Computed values

a-In-Zn-O (cation ratio In:Zn = 2:1), In atom (bonded to 6 O; 3.66 Å from the defect) at an O vacancy (charge +2; the missing O was bonded to 2 In and 2 Zn; nearest metals Zn at 2.1 Å, In at 2.4 Å, Zn at 2.5 Å, In at 2.7 Å and In at 3.2 Å) / DFT (r2SCAN) (remark: not checked against measurements; a learned potential made the glass; without the cell's charged background, about 0.2 eV higher per unit of positive charge; with the core hole its sign may differ) / initial-state In 1s binding-energy shift (relative to its element's mean in the defect-free film) 0.24 eV / initial-state In 1s binding-energy shift (relative to the same atom without the defect) 0.29 eV
a-In-Ga-O (cation ratio In:Ga = 3:1), In atom (bonded to 6 O; 3.12 Å from the defect) at interstitial H (charge -1; as H on metal; nearest metals In at 1.8 Å, In at 1.9 Å, In at 3.0 Å, In at 3.1 Å and In at 3.1 Å) / DFT (r2SCAN) (remark: not checked against measurements; a learned potential made the glass; usually not the lowest form at this charge; without the cell's charged background, about 0.2 eV higher per unit of positive charge; with the core hole its sign may differ) / initial-state In 1s binding-energy shift (relative to its element's mean in the defect-free film) 0.30 eV / initial-state In 1s binding-energy shift (relative to the same atom without the defect) 0.07 eV
amorphous multicomponent oxide with In, Ga and Zn cations in a mole ratio of 3:2:1, In atom (neighbours O at 2.00, 2.03, 2.11 and 2.14 Å; nearest metal In at 3.24 Å; 3.63 Å from the defect) at interstitial H (charge +1; as a hydroxyl; nearest metals Ga at 2.4 Å, Zn at 2.5 Å, Ga at 2.8 Å, Zn at 2.9 Å and Ga at 3.1 Å) / DFT (r2SCAN) (remark: not checked against measurements; a learned potential made the glass; without the cell's charged background, about 0.2 eV higher per unit of positive charge; with the core hole its sign may differ) / initial-state In 1s binding-energy shift (relative to its element's mean in the defect-free film) 0.15 eV / initial-state In 1s binding-energy shift (relative to the same atom without the defect) 0.23 eV
amorphous multicomponent oxide with In, Ga and Zn cations in a mole ratio of 4:1:1, In atom (bonded to 6 O; 3.84 Å from the defect) at an O vacancy with one H 3.5 Å away (charge -1; as H on metal; the missing O was bonded to 2 In and 1 Ga; the metals nearest to the vacant site are In at 1.7 Å, In at 1.8 Å, In at 2.1 Å, In at 3.0 Å and In at 3.6 Å) / DFT (r2SCAN) (remark: not checked against measurements; a learned potential made the glass; it may ionize in a larger cell; metals trap two of the electrons, and in HSE06 such forms are almost never as stable as charge +1; without the cell's charged background, about 0.2 eV higher per unit of positive charge; with the core hole its sign may differ) / initial-state In 1s binding-energy shift (relative to its element's mean in the defect-free film) -0.14 eV / initial-state In 1s binding-energy shift (relative to the same atom without the defect) -0.01 eV
amorphous multicomponent oxide with In, Ga and Zn cations in a mole ratio of 3:1:2, In atom (bonded to 5 O and 1 H; to 5 O without the defect; 2.10 Å from the defect) at an O vacancy holding two H (charge 0; as two H on metals; the missing O was bonded to 4 In; nearest metals In at 2.1 Å, In at 2.2 Å, In at 2.5 Å, In at 2.5 Å and Ga at 3.6 Å) / DFT (r2SCAN) (remark: not checked against measurements; a learned potential made the glass; with the core hole its sign may differ) / initial-state In 1s binding-energy shift (relative to its element's mean in the defect-free film) -0.27 eV / initial-state In 1s binding-energy shift (relative to the same atom without the defect) -0.27 eV
a-In-Zn-O (cation ratio In:Zn = 5:1), In atom (bonded to 5 O; 3.79 Å from the defect) at an O vacancy holding one H (charge +1; as H on metal; the missing O was bonded to 3 In; nearest metals In at 2.0 Å, In at 2.3 Å, In at 2.3 Å, Zn at 3.0 Å and In at 3.4 Å) / DFT (r2SCAN) (remark: not checked against measurements; a learned potential made the glass; without the cell's charged background, about 0.2 eV higher per unit of positive charge; with the core hole its sign may differ) / initial-state In 1s binding-energy shift (relative to its element's mean in the defect-free film) 0.50 eV / initial-state In 1s binding-energy shift (relative to the same atom without the defect) 0.13 eV
amorphous In-Zn oxide (In:Zn = 1:5), In atom (with a share of the trapped electrons; neighbours O at 2.17, 2.17, 2.22 and 2.32 Å; nearest metal Zn at 2.74 Å; 2.77 Å from the defect) at interstitial H (charge -1; as a hydroxyl; nearest metals Zn at 2.4 Å, Zn at 2.5 Å, Zn at 2.7 Å, Zn at 2.8 Å and In at 2.8 Å) / DFT (r2SCAN) (remark: not checked against measurements; a learned potential made the glass; it may ionize in a larger cell; metals trap two of the electrons, and in HSE06 such forms are almost never as stable as charge +1; includes a lasting rearrangement of the glass; without the cell's charged background, about 0.2 eV higher per unit of positive charge; with the core hole its sign may differ) / initial-state In 1s binding-energy shift (relative to its element's mean in the defect-free film) 0.03 eV / initial-state In 1s binding-energy shift (relative to the same atom without the defect) -0.03 eV
a-In-Ga-O (cation ratio In:Ga = 2:1), In atom (bonded to 5 O and 1 H; to 6 O without the defect; 1.90 Å from the defect) at interstitial H (charge -1; as H on metal; nearest metals Ga at 1.7 Å, In at 1.9 Å, Ga at 3.0 Å, In at 3.2 Å and In at 3.4 Å) / DFT (r2SCAN) (remark: not checked against measurements; a learned potential made the glass; the structure isn't a minimum in HSE06; usually not the lowest form at this charge; without the cell's charged background, about 0.2 eV higher per unit of positive charge; with the core hole its sign may differ) / initial-state In 1s binding-energy shift (relative to its element's mean in the defect-free film) 0.07 eV / initial-state In 1s binding-energy shift (relative to the same atom without the defect) -0.38 eV
a-In-Zn-O (cation ratio In:Zn = 1:2), In atom (bonded to 5 O; 3.57 Å from the defect) at interstitial H (charge -1; as H on metal; nearest metals In at 1.9 Å, In at 2.0 Å, Zn at 2.8 Å, In at 2.9 Å and Zn at 3.1 Å) / DFT (r2SCAN) (remark: not checked against measurements; a learned potential made the glass; usually not the lowest form at this charge; without the cell's charged background, about 0.2 eV higher per unit of positive charge; with the core hole its sign may differ) / initial-state In 1s binding-energy shift (relative to its element's mean in the defect-free film) -0.24 eV / initial-state In 1s binding-energy shift (relative to the same atom without the defect) -0.05 eV
a-In-Ga-O (cation ratio In:Ga = 1:2), In atom (bonded to 5 O and 1 H; to 6 O without the defect; 2.25 Å from the defect) at an O vacancy holding one H (charge +1; as H on metal; the missing O was bonded to 2 In and 2 Ga; nearest metals Ga at 1.9 Å, In at 2.1 Å, In at 2.3 Å, Ga at 2.5 Å and Ga at 3.7 Å) / DFT (r2SCAN) (remark: not checked against measurements; a learned potential made the glass; the structure isn't a minimum in HSE06; without the cell's charged background, about 0.2 eV higher per unit of positive charge; with the core hole its sign may differ) / initial-state In 1s binding-energy shift (relative to its element's mean in the defect-free film) 0.12 eV / initial-state In 1s binding-energy shift (relative to the same atom without the defect) 0.39 eV
amorphous In2O3, In atom (bonded to 5 O; 2.57 Å from the defect) at interstitial H (charge +1; as a hydroxyl; nearest metals In at 2.6 Å, In at 2.6 Å, In at 2.6 Å, In at 2.7 Å and In at 2.8 Å) / DFT (r2SCAN) (remark: not checked against measurements; a learned potential made the glass; without the cell's charged background, about 0.2 eV higher per unit of positive charge; with the core hole its sign may differ) / initial-state In 1s binding-energy shift (relative to its element's mean in the defect-free film) 0.36 eV / initial-state In 1s binding-energy shift (relative to the same atom without the defect) 0.16 eV
amorphous multicomponent oxide with In, Ga and Zn cations in a mole ratio of 2:1:1, In atom (bonded to 6 O; 3.60 Å from the defect) at an O vacancy (charge +2; the missing O was bonded to 1 In and 2 Ga; nearest metals Ga at 1.7 Å, Ga at 2.2 Å, In at 2.3 Å, Zn at 3.1 Å and In at 3.3 Å) / DFT (r2SCAN) (remark: not checked against measurements; a learned potential made the glass; includes a lasting rearrangement of the glass; without the cell's charged background, about 0.2 eV higher per unit of positive charge; with the core hole its sign may differ) / initial-state In 1s binding-energy shift (relative to its element's mean in the defect-free film) -0.23 eV / initial-state In 1s binding-energy shift (relative to the same atom without the defect) -0.27 eV
amorphous In-Ga-Zn oxide (In:Ga:Zn = 5:1:3), In atom (with a share of the trapped electrons; neighbours O at 2.12, 2.18, 2.30 and 2.52 Å; nearest metal Zn at 3.11 Å; 3.77 Å from the defect) at interstitial H (charge -1; as a hydroxyl; nearest metals Zn at 2.5 Å, Zn at 2.8 Å, In at 2.8 Å, In at 2.8 Å and Zn at 2.8 Å) / DFT (r2SCAN) (remark: not checked against measurements; a learned potential made the glass; it may ionize in a larger cell; metals trap two of the electrons, and in HSE06 such forms are almost never as stable as charge +1; includes a lasting rearrangement of the glass; without the cell's charged background, about 0.2 eV higher per unit of positive charge; with the core hole its sign may differ) / initial-state In 1s binding-energy shift (relative to its element's mean in the defect-free film) 0.16 eV / initial-state In 1s binding-energy shift (relative to the same atom without the defect) -0.07 eV
a-In-Zn-O (cation ratio In:Zn = 1:3), In atom (bonded to 5 O; 3.82 Å from the defect) at an O vacancy holding one H (charge +1; as H on metal; the missing O was bonded to 4 Zn; nearest metals Zn at 1.9 Å, Zn at 2.0 Å, Zn at 2.0 Å, Zn at 3.0 Å and Zn at 3.5 Å) / DFT (r2SCAN) (remark: not checked against measurements; a learned potential made the glass; without the cell's charged background, about 0.2 eV higher per unit of positive charge; with the core hole its sign may differ) / initial-state In 1s binding-energy shift (relative to its element's mean in the defect-free film) -0.17 eV / initial-state In 1s binding-energy shift (relative to the same atom without the defect) -0.04 eV
amorphous multicomponent oxide with In, Ga and Zn cations in a mole ratio of 10:1:1, In atom (with a share of the trapped electrons; neighbours O at 2.08, 2.17 and 2.19 Å; nearest metal In at 2.93 Å; 2.66 Å from the defect) at interstitial H (charge -1; as a hydroxyl; nearest metals In at 2.6 Å, In at 2.6 Å, In at 2.7 Å, In at 2.8 Å and In at 3.1 Å) / DFT (r2SCAN) (remark: not checked against measurements; a learned potential made the glass; it may ionize in a larger cell; metals trap two of the electrons, and in HSE06 such forms are almost never as stable as charge +1; without the cell's charged background, about 0.2 eV higher per unit of positive charge; with the core hole its sign may differ) / initial-state In 1s binding-energy shift (relative to its element's mean in the defect-free film) 0.58 eV / initial-state In 1s binding-energy shift (relative to the same atom without the defect) 0.40 eV
amorphous In-Ga-Zn oxide (In:Ga:Zn = 2:1:2), In atom (bonded to 5 O; 2.86 Å from the defect) at interstitial H (charge -1; as a hydroxyl; nearest metals Zn at 2.4 Å, In at 2.5 Å, Zn at 2.7 Å, In at 2.9 Å and In at 3.0 Å) / DFT (r2SCAN) (remark: not checked against measurements; a learned potential made the glass; it may ionize in a larger cell; metals trap two of the electrons, and in HSE06 such forms are almost never as stable as charge +1; without the cell's charged background, about 0.2 eV higher per unit of positive charge; with the core hole its sign may differ) / initial-state In 1s binding-energy shift (relative to its element's mean in the defect-free film) 0.10 eV / initial-state In 1s binding-energy shift (relative to the same atom without the defect) 0.26 eV